[ωB97M-V/SMD//B3LYP-D4] fifth transition state in the aqueous cleavage of the Si-N bond of Si(NH2)2(OH)-NHSiH3 (a cluster model of silicon nitride) by water, 4 further explicit waters, in pure water, associative path; at this point: Si-N breaks: Si-N Wiberg bond order (bond to the leaving group) = 0.21, intrinsic atomic orbital (IAO) charge on the Si center = 1.78 e, net atomic charge of the leaving N from IAO population analysis = -0.97 e
[ωB97M-V/SMD//B3LYP-D4] TS4 of Si-N bond breaking in Si(NHSiH3)(NH2)2-NHSiH3 (SiN_x cluster model) by the H2F3⁻ anion in water, 3 further explicit waters, etchant at 1 mol/L, associative path; at this point: H transfer: Si-N Wiberg bond order (bond to the leaving group) = 0.54, intrinsic atomic orbital (IAO) charge on the Si center = 1.80 e, net atomic charge of the leaving N from IAO population analysis = -1.04 e